Simulation summary

At the r2SCAN+SOC level, the point defect H_N in WC-type TaN (dopant: H, 25%) shows a density of states within about 0.4 eV of the Fermi level of 0.300 states/eV per atom. At the r²SCAN level, the point defect V_In× (site 2 of 2) in monoclinic In3GaSb4 in C2 (supercell of 24 atoms) shows a density of states within about 0.4 eV of the Fermi level of 0.409 states/eV per atom. According to optB88-vdW, the point defect W_Mo in cubic Mo4GaS8 in F-43m (dopant: W, 25%) has a density of states within about 0.4 eV of the Fermi level of 0.530 states/eV per atom. According to r²SCAN, the point defect Sn_Se× (site 1 of 3) in monoclinic Cd4SnSe5 in C2/m (supercell of 30 atoms) has a density of states within about 0.4 eV of the Fermi level of 0.161 states/eV per atom. At the HSE06 level, the point defect V_Pd× (site 2 of 5) in tetragonal NbPd14Au in P4/mmm (supercell of 32 atoms) shows a density of states within about 0.4 eV of the Fermi level of 0.712 states/eV per atom. At the r2SCAN+SOC level, the point defect Hf_Ti in tetragonal TiV in P4/nmm (1 out of 16) shows a density of states within about 0.4 eV of the Fermi level of 1.467 states/eV per atom. At the BLYP level, Ge substituting for O (6-fold site) in SrRuO3 in I4/mcm (1 in 24) shows a density of states within about 0.4 eV of the Fermi level of 0.504 states/eV per atom, a spin polarisation near the Fermi level of -17.19 %, a net spin moment of the cell of 12.97 μB and a largest spin moment on one atom of 1.274 μB. According to r2SCAN+rVV10, the point defect V_Ni× in tetragonal Co3NiAl4 in P4/mmm (supercell of 32 atoms) (remark: doubtful) has a density of states within about 0.4 eV of the Fermi level of 0.336 states/eV per atom, a spin polarisation near the Fermi level of 13.27 %, a net spin moment of the cell of 1.802 μB and a largest spin moment on one atom of 0.750 μB. According to HSE06, the point defect Nb_Sc in cubic ScRuNiZn in F-43m (1 out of 8) has a density of states within about 0.4 eV of the Fermi level of 0.374 states/eV per atom. At the HSEsol level, the point defect V_Ti× (6-fold site) in monoclinic Ti10NiSnSb4 in C2 (supercell of 32 atoms) shows a density of states within about 0.4 eV of the Fermi level of 0.692 states/eV per atom. According to MS-B86bl, MoIrCo3Ni3 in P-4m2 has a density of states within about 0.4 eV of the Fermi level of 1.073 states/eV per atom, a spin polarisation near the Fermi level of -0.61 % and a largest spin moment on one atom of 1.627 μB. According to optB88-vdW, Al substituting for Ni (site 2 of 4) in Ni7Zn3 in C2/m (7.14% Al) has a density of states within about 0.4 eV of the Fermi level of 0.990 states/eV per atom, a net spin moment of the cell of 0.030 μB and a largest spin moment on one atom of 0.004 μB. According to r2SCAN+SOC, Te substituting for S in famatinite Cu3SbS4 in I-42m (1 in 16) has a density of states within about 0.4 eV of the Fermi level of 0.273 states/eV per atom. According to SOGGA, a neutral Si vacancy (site 3 of 8) in Si2CGe in Cm (48-atom cell) has a density of states within about 0.4 eV of the Fermi level of 0.183 states/eV per atom. According to GGA-PBEsol, the point defect O_N in rhombohedral Hf2InN in R-3m (1 out of 7) has a density of states within about 0.4 eV of the Fermi level of 0.384 states/eV per atom. At the HSE06 level, the point defect Ga_i× in hexagonal TiMnGaC in P63mc (supercell of 32 atoms) shows a density of states within about 0.4 eV of the Fermi level of 0.350 states/eV per atom, a spin polarisation near the Fermi level of 29.91 % and a largest spin moment on one atom of 2.823 μB. According to GGA-PBEsol, the point defect V_Ga× (8-fold site) in rhombohedral FeCo4Ga3 in R-3m (supercell of 32 atoms) has a density of states within about 0.4 eV of the Fermi level of 0.658 states/eV per atom, a spin polarisation near the Fermi level of -5.79 %, a net spin moment of the cell of 18.7 μB and a largest spin moment on one atom of 2.784 μB. According to rev-vdW-DF2, the point defect V_Pt× in cubic CaPt4Ag in F-43m (supercell of 24 atoms) has a density of states within about 0.4 eV of the Fermi level of 0.562 states/eV per atom. At the LDA level, the point defect O_S in hexagonal TiS in P-6m2 (1 out of 18) shows a density of states within about 0.4 eV of the Fermi level of 0.365 states/eV per atom. At the HSE03 level, monoclinic CaMg8Al4 in C2/m shows a density of states within about 0.4 eV of the Fermi level of 0.358 states/eV per atom. According to r²SCAN, In substituting for Pd in MnP-type PdSi in Pnma (1 in 16) has a density of states within about 0.4 eV of the Fermi level of 0.305 states/eV per atom. According to r²SCAN, orthorhombic Hf2V2SiGe in Cmcm has a density of states within about 0.4 eV of the Fermi level of 0.519 states/eV per atom and an energy of mixing from HfVGe and HfVSi in the I4/mmm structure of 0.719 meV/atom. According to HSE06, orthorhombic Sc3Si in Pnma has a density of states within about 0.4 eV of the Fermi level of 0.777 states/eV per atom. At the r²SCAN level, a neutral Fe vacancy in FeCo3PtNi3 in R-3m (32-atom cell) shows a density of states within about 0.4 eV of the Fermi level of 0.933 states/eV per atom, a spin polarisation near the Fermi level of -70.55 % and a largest spin moment on one atom of 3.085 μB.